First-principles data

Calculations on hexagonal MoS$_{2}$(0001) on a cubic HfO$_{2}$(111) substrate with r²SCAN+rVV10 with HSE06 band edges yield a valence offset (film less substrate) of 2.23 eV and a conduction offset (film less substrate) of -1.76 eV. Experiment gives the interface of HfO2 with MoS2 a conduction band offset of 1.52 eV (HfO2's edge is the higher, monolayer MoS2).
Calculations on ZnV$_{2}$O$_{6}$(10-1) on a zinc-blende BN(110) substrate with r²SCAN+rVV10 with HSE06 band edges yield a valence offset (film less substrate) of -1.10 eV and a conduction offset (film less substrate) of -3.31 eV.
With r²SCAN+rVV10 with HSE06 band edges, we obtain for Cu$_{2}$SiSe$_{3}$(010) on an AlSb(110) substrate a valence offset (film less substrate) of -0.02 eV and a conduction offset (film less substrate) of -0.16 eV.
Calculations on Ca$_{2}$Ge(100) on a rhombohedral Ga$_{2}$O$_{3}$(0001) substrate with r²SCAN+rVV10 with HSE06 band edges yield a valence offset (film less substrate) of 3.57 eV and a conduction offset (film less substrate) of -0.37 eV.